formula & space group & functional & result \\
\hline
intermetallic Ta$_2$NbRu (331) & Fm-3m & DFT-r2SCAN & surface energy 2.95 J/m2 \\
TbBiO$_2$Cl$_2$ & P4mm & r2SCAN+rVV10 & enthalpy of formation -2.53 eV atom⁻¹ \\
Ba$_2$ZnTeO$_6$ & Fm-3m & r2SCAN+rVV10 & shear modulus G 65 GPa; Young's modulus 169 GPa \\
FeSbSe & P2$_1$/c & DD-r2SCANH with spin-orbit coupling & theoretical E$_{gap}$ 0.93 eV \\